{"formula": "H interstitial near the amorphous HfO2/amorphous InGaZnO4 interface", "case": "1.0 Å into the amorphous InGaZnO4 from interface 1, bonded to 1 O at charge +1, bonded to 1 In + 1 Zn at charge -1", "xc": "DFT-HSE06", "remark": "one site in one model", "net magnetic moment (spin only) in charge state +1 [μ_B]": 0.00, "closest-neighbor bond length of the H atom, to O, charge state +1 [Å]": 0.968, "IAO charge of the H atom, charge state +1 [e]": 0.38}
{"formula": "InGaZnO4 (amorphous, low density, 5.24 g/cm³)", "case": "O atom (bonded to 2 Ga and 1 Zn at 1.84 to 2.04 Å), defect-free, quenched sample 5", "xc": "HSE06 on r2SCAN geometries", "remark": "such values missed their lab check; a learned potential made the glass; the sign means little, as η is near 1", "NQCC C_Q for ¹⁷O [MHz]": 5.70}
{"formula": "reaction Sc(MeCp)2* → Sc(cyclo[C(CH2)CHCHCHCH])(MeCp)* + H* on Sc/Si-terminated ScSi(010) (axes c < a < b)", "xc": "optB88-vdW//rev-vdW-DF2", "remark": "this method puts whole depositions too far uphill", "reaction energy relative to isolated adsorbed species, without coadsorbate interactions [eV]": 0.02}
{"formula": "wurtzite gallium mononitride", "case": "iron-phosphorus pair (FeGa–PN), charge +1, C3v symmetry, local vibrational mode: the 2nd highest of 2, 2-fold degenerate, in a phonon gap", "xc": "HSE06 at r2SCAN's lattice", "remark": "its lab check passed, but had no case like this", "harmonic vibrational wavenumber [cm⁻¹]": 423}
{"formula": "the aqueous cleavage of the Si-O bond of SiF3-OSi(OH)3 (a cluster model of SiO2) by water (helped by H2PO4⁻)", "case": "3 further explicit waters, etchant at 1 mol/L, associative path", "xc": "PBE0-D3(BJ)/SMD//B3LYP-D4", "remark": "this method missed its lab check; the vibrations don't confirm a saddle", "G_rel of the 1st TS (forming Si–O bond, 25 °C, zero at separated reactants) [kJ/mol]": 6.6}
{"formula": "the reaction Al(CH2CHCH2)(CH3)* → Al(CH2CHCH2)* + CH3* on Al/Ni-terminated NiAl(110)", "xc": "rev-vdW-DF2", "remark": "this method missed its lab check", "barrier height from the adsorbed reactant to the transition state [eV]": 0.67}
{"formula": "abstraction RuCl2(CO)3(g) + H(g) → RuCl(CO)3(g) + HCl(g)", "xc": "transition-state theory with Eckart tunneling on ωB97M-V//ωB97X-D3(BJ)", "remark": "not checked against measurements; in ωB97M-V at 300 °C it's limited by collisions, so only an upper bound; overstated, as the saddle lies below the reactants", "log10 of the bimolecular rate constant in cm³/(molecule·s) at 100 °C (high-pressure limit)": -8.7, "log10 of the bimolecular rate constant in cm³/(molecule·s) at 200 °C (high-pressure limit)": -8.6, "log10 of the bimolecular rate constant in cm³/(molecule·s) at 300 °C (high-pressure limit)": -8.6, "log10 of the bimolecular rate constant in cm³/(molecule·s) at 400 °C (high-pressure limit)": -8.5}
{"formula": "4H-carborundum", "sg": "P6_3mc, no. 186", "case": "phosphorus-on-carbon substitution (PC), on the 2a site with 4 Si neighbours at a mean 1.89 Å", "xc": "r2SCAN with HSE06 band edges", "remark": "a further charge may be stable; this method missed its lab check", "most positive stable charge state [e]": 1, "lowest stable net charge [e]": 0.00}
{"formula": "elementary step SiF3I* → SiF3* + I* on the Ru/Si-terminated (110) surface of RuSi in the CsCl structure type", "xc": "RPBE//rev-vdW-DF2", "remark": "the reactant is unbound in this method, so this means little", "barrier height from the adsorbed reactant to the transition state [eV]": 0.47}
{"formula": "amorphous multicomponent oxide with In, Ga and Zn cations in a mole ratio of 1:1:2", "case": "Zn atom (neighbours O at 1.91, 1.94 and 2.04 Å; H at 1.68 Å; nearest metal Zn at 2.72 Å; 1.68 Å from the defect) at an O vacancy holding one H (charge +1; as H on metal; the missing O was bonded to 1 In, 1 Ga and 2 Zn; nearest metals Zn at 2.0 Å, Zn at 2.0 Å, In at 2.2 Å, Ga at 2.5 Å and Zn at 3.4 Å)", "xc": "DFT-r2SCAN", "remark": "not checked against measurements; a learned potential made the glass; without the cell's charged background, about 0.2 eV higher per unit of positive charge; with the core hole its sign may differ", "initial-state Zn 1s core-level binding energy shift relative to the Zn average in the defect-free film [eV]": 0.95, "initial-state Zn 1s core-level binding energy shift relative to the same atom in the defect-free structure [eV]": 0.87}
{"formula": "cyclo[CH2CH2CH2CH2CHCH] adsorbed on Ir(211)", "xc": "optB88-vdW//rev-vdW-DF2", "remark": "the same calculation in rev-vdW-DF2 missed its lab check", "adsorption energy (negative values indicate binding) [eV]": -2.04, "energy of formation from CH4(g) and H2(g) [eV]": 3.17}
{"formula": "bare monoclinic HfO2(-111)", "case": "surface O atom (bonded to 2 Hf, and to B of the adsorbate; level with the adsorbate-free surface's top heavy atom) beside intact adsorbed BCl3, coverage 0.76 per nm²", "xc": "PBEsol ΔSCF on r2SCAN+rVV10 geometries", "remark": "its lab check passed, but had no case like this", "O 1s core-level binding energy (CLBE, from the surface's pre-adsorption vacuum level, aligned to one measured peak) [eV]": 536.41, "ΔE_B(O 1s) relative to the substrate line [eV]": 0.76}
{"formula": "amorphous SiO2 on single-layer MoS2", "case": "O dangling bond (backed by one Si) (charge -1; 0.7 Å into the amorphous SiO2 from the interface; nearest its centre are O at 0.0 Å, Si at 1.5 Å and O at 2.7 Å) in a stack", "xc": "PBEsol on HSE06+D3(BJ) geometries", "remark": "atoms' shifts narrowly missed their lab check; one small model of the interface", "defect-induced initial-state O 1s CLS of a single atom at 0.0 Å from the centre of the defect [eV]": -3.25, "defect-induced initial-state Si 2p CLS of a single atom at 1.5 Å from the centre of the defect [eV]": -1.90, "defect-induced O 1s XPS binding energy shift in the initial-state approximation, averaged over 3 atoms located 2.7 Å from the center of the defect [eV]": -1.17, "defect-induced initial-state S 2p CLS of a single atom at 2.7 Å from the centre of the defect [eV]": -0.44, "defect-induced initial-state S 2p CLS of a single atom at 2.8 Å from the centre of the defect [eV]": -0.57, "defect-induced initial-state S 2p CLS of a single atom at 3.4 Å from the centre of the defect [eV]": -0.43}
{"formula": "amorphous In-Ga mixed oxide with a molar In-to-Ga ratio of 1:5", "case": "O atom (bonded to 1 In and 3 Ga at 1.85 to 2.29 Å), defect-free, quenched sample 2", "xc": "DFT-r2SCAN", "remark": "such values missed their lab check; a learned potential made the glass", "NQCC C_Q for ¹⁷O [MHz]": -4.02, "EFG asymmetry parameter η": 0.43}
{"formula": "carbon", "sg": "Fd-3m, no. 227", "case": "in shear on (111) along [11-2], other stresses relaxed", "xc": "RPBE", "shear stress based on instantaneous area at a shear strain γ of 1.4% [GPa]": 6.69, "shear stress based on instantaneous area at a shear strain γ of 3.5% [GPa]": 16.4, "shear stress based on instantaneous area at a shear strain γ of 7% [GPa]": 31.6, "shear stress based on instantaneous area at a shear strain γ of 10.5% [GPa]": 45.4, "shear stress based on instantaneous area at a shear strain γ of 14% [GPa]": 57.6, "shear stress based on instantaneous area at a shear strain γ of 17.5% [GPa]": 68.2}
{"formula": "MoO2Cl2* + Al* -> MoO2Cl* + AlCl* on Mo (321)", "xc": "rev-vdW-DF2", "remark": "the barrier may be too low, as DFT didn't follow the whole path", "Mo-Cl separation at the saddle point for the dissociating bond [Å]": 4.21, "transition-state Cl–Al distance for the bond being formed [Å]": 2.18, "rigid-slab imaginary frequency at the first-order saddle point, given as a positive number [cm⁻¹]": 38, "Bader charge on the adsorbate in the transition state (net) [e]": -1.63, "change in forward activation energy on including zero-point energy [eV]": -0.02}
{"formula": "Al(CH3CH(CH3)O) adsorbed on Al-terminated Al3Ti(110)", "xc": "rev-vdW-DF2", "d_min(Al–Ti), adsorbate Al to surface Ti [Å]": 2.54, "shortest bond from adsorbate Al to surface Al [Å]": 2.89, "C–C bond length in the adsorbate [Å]": 1.52, "adsorbate Al–O bond length [Å]": 1.70, "adsorbate C–O bond length [Å]": 1.42}
{"formula": "Ge (Fd-3m) with Te on 0.781% of the Ge sites (3.4×10²⁰ cm⁻³)", "case": "periodic array of neutral dopants, at the undoped r2SCAN lattice, no spin-orbit coupling, conduction band edge taken at L", "xc": "DFT-r2SCAN", "remark": "not checked against measurements; its carriers are neither clearly free nor bound", "shift of the lowest split CBM level upon doping [eV]": -0.274, "spectral weight of the lowest sublevel of the split CBM [%]": 15, "E(2nd-lowest split CBM level, doped) − E_CBM(undoped) [eV]": -0.031, "spectral weight of the second-lowest sublevel of the split CBM [%]": 74}
{"formula": "Lu,Nb co-doped antipolar orthorhombic Pbca HfO2 with 12.5% Lu and 12.5% Nb on the cation sites", "case": "stress-free, one quasi-random Hf24Lu4Nb4O64 cell", "xc": "HSE06 on r2SCAN+rVV10 geometries", "remark": "not checked against measurements", "computed energy band gap (counting any defect levels) [eV]": 4.4}
{"formula": "Co(CH2CHCH2)(CO)3 on Co/Si-terminated CoSi(100) with 14.1 preadsorbed Si atoms per nm²", "case": "1.56 nm² cell", "xc": "RPBE//rev-vdW-DF2", "remark": "the same calculation in rev-vdW-DF2 missed its lab check on clean surfaces", "adsorption energy (negative values indicate binding) [eV]": 0.29}
{"formula": "CH3C(C)C(C)CH* + O* -> CH2C(C)C(C)CH* + OH* on Ru (10-11)", "xc": "r2SCAN+rVV10//rev-vdW-DF2", "remark": "not checked against measurements", "reaction energy relative to isolated adsorbed species, without coadsorbate interactions [eV]": 0.29}
{"formula": "gaseous TeMe(SMe)", "case": "name: (methanethiolato)(methyl)tellurium", "xc": "PBE0-D3(BJ)//ωB97X-D3(BJ)", "remark": "not checked against measurements", "first vertical ionization energy [eV]": 8.05, "adiabatic ionisation energy [eV]": 7.54, "EA_ad [eV]": 0.61, "vertical detachment energy of the anion [eV]": 1.54}
{"formula": "α-aluminum(III) oxide", "sg": "R-3c, no. 167", "case": "indium-on-aluminum substitution (InAl), charge +1, spin 1/2, about C1 symmetry, nucleus: O with 3 Al at 1.86 to 2.06 Å and 1 In at 2.37 Å, with the most spin", "xc": "DFT-HSE06", "isotropic ¹⁷O HFCC [MHz]": -46.2, "b(¹⁷O) in A∥ = a + 2b [MHz]": -83.2, "C_Q(¹⁷O) [MHz]": -9.08, "EFG asymmetry parameter η": 0.31, "atomic spin population (Voronoi partitioning) [electrons]": 0.515, "s-projected spin magnetization within the atom's PAW sphere [electrons]": 0.009}
{"formula": "CoSn-type NiIn", "case": "r2SCAN structure", "xc": "r2SCAN + SOC + Boltzmann transport with a constant relaxation time", "remark": "the same calculation in r2SCAN missed its lab check on Hall coefficients for a constant mean free path; so anisotropic that a polycrystal's value can lie far from the mean", "ordinary low-field Hall coefficient R_H for B ∥ a at 295 K (negative for electrons) [×10⁻¹⁰ m³/C]": 2.08, "low-field ordinary Hall coefficient R_H at 295 K for B ∥ c [×10⁻¹⁰ m³/C]": -5.78, "directionally averaged low-field Hall coefficient R_0 at T = 295 K [×10⁻¹⁰ m³/C]": -0.540}
{"formula": "gaseous FeI2(CO)2⁺", "case": "quartet, rearranged, cation of: dicarbonyldiiodoiron", "xc": "ωB97X-D3(BJ)", "zero point energy (ZPE) [eV]": 0.437, "lowest harmonic vibrational wavenumber [cm⁻¹]": 32, "ω_max (harmonic) [cm⁻¹]": 2328}
{"formula": "hydrolytic cleavage of the germanium–tin bond of the GeSn model compound GeH3-SnH3 by H2O in an aqueous medium", "case": "3 further explicit waters, in pure water, direct path with no adduct", "xc": "ωB97M-V/SMD//B3LYP-D4", "remark": "this method missed its lab check; no saddle was found, so a constrained structure stands in for it; a structure keeps a stray imaginary mode", "electronic energy of the first transition state relative to the separated reactants (Ge-O forms and Ge-Sn breaks) [kJ/mol]": 107.6}
{"formula": "bare TiN(100)", "case": "reaction [C3H7O]* + Ru(EtCp)2 → EtCp* + [C3H7O]Ru(EtCp) (Ru(EtCp)2 = bis(ethylcyclopentadienyl)ruthenium) at a full inhibitor layer of isopropanol (bound by iPrOH → C3H7O* + ½ H2; 5.0 per nm²), 1.78 nm² cell, gas at 10 Pa", "xc": "transition-state theory on rev-vdW-DF2//r2SCAN+rVV10", "remark": "not checked against measurements; from a constrained structure, not a true saddle; its electronic state is in doubt; the final products' energy is unknown; with estimated vibrations", "log10 of the site-normalized net reaction rate in s⁻¹ at 150 °C, with competing channels neglected": -101.9, "log10 of the site-normalized net reaction rate in s⁻¹ at 250 °C, with competing channels neglected": -82.6, "log10 of the site-normalized net reaction rate in s⁻¹ at 350 °C, with competing channels neglected": -69.5}
{"formula": "Si(100)-(2×1), with one OH and one H on each dimer, and every OH on the same side of the row", "case": "etch step (*Si)2(*SiH)Si(OH) + HF(g) → (*Si)(*SiH)SiF(OH) + *SiH (HF breaking the Si-Si back bond), 1.18 nm² cell", "xc": "transition-state theory on ωB97M-V//r2SCAN+rVV10 with a CCSD(T) cluster correction", "remark": "r2SCAN+rVV10 missed its lab check on barriers", "common logarithm of the reaction frequency per free site in s⁻¹ at 25 °C, gas supplied at 1 Torr": -19.5, "common logarithm of the reaction frequency per free site in s⁻¹ at 250 °C, gas supplied at 1 Torr": -9.8, "common logarithm of the reaction frequency per free site in s⁻¹ at 600 °C, gas supplied at 1 Torr": -4.6, "log10 of the kinetic constant in s⁻¹ for the adsorbed molecule passing over the barrier at 25 °C": -19.3, "log10 of the kinetic constant in s⁻¹ for the adsorbed molecule passing over the barrier at 250 °C": -5.3, "log10 of the kinetic constant in s⁻¹ for the adsorbed molecule passing over the barrier at 600 °C": 2.1}
{"formula": "amorphous In-Ga-Zn oxide (In:Ga:Zn = 1:1:4)", "case": "O atom (neighbours Ga at 1.94 Å (which has 5 O), Zn at 2.00 Å (4 O), Zn at 2.11 Å (5 O), In at 2.11 Å (5 O)), defect-free, quenched sample 1, 1 eV broadening, energy scale calibrated to ZnO's measured peak", "xc": "r2SCAN with half a core hole", "remark": "not checked against measurements; a learned potential made the glass", "O K-edge absorption intensity at the top of peak 1 of 2 (as a cross section) [Mb]": 1.07, "oxygen K-edge photoabsorption cross section at peak 2 of 2 [Mb]": 0.94}
{"formula": "*SiI3OCH(CH2N(CH3)2)(CH3) dissociation to *dmap + *SiI3 on the Si termination of NiSi2(111)", "case": "dmap: 1-dimethylamino-2-propoxide", "xc": "optB88-vdW//rev-vdW-DF2", "remark": "the same calculation in rev-vdW-DF2 missed its lab check; only an estimate, as no saddle converged", "barrier height from the adsorbed reactant to the transition state [eV]": 0.12, "TS energy vs. gas-phase reactant [eV]": -1.42}
{"formula": "reaction [Ir(NH3)(H2O)5]³⁺ + NH3 ⇌ [Ir(NH3)2(H2O)4]³⁺ + H2O in aqueous solution", "xc": "PBE0-D3(BJ)/SMD//B3LYP-D4 with 12 explicit outer waters", "remark": "the same calculation in ωB97M-V/SMD missed its lab check; the method's mean absolute error on like measurements is 2.2 log units", "log10 K_assoc at T = 25 °C": 11.2}
{"formula": "B-ditantalum pentoxide", "case": "silicon-on-tantalum substitution (SiTa), with the pure elements as reservoirs", "xc": "DFT-HSE06", "remark": "a hybrid suits this metal reservoir poorly; not checked against measurements", "formation energy for E_F in the middle of the band gap [eV]": 3.34, "preferred defect charge q with the electron chemical potential at mid-gap [e]": -1, "energy of formation for net charge +3 with the electron chemical potential at the VBM [eV]": -0.94, "energy of formation for net charge -1 with the electron chemical potential at the VBM [eV]": 5.72}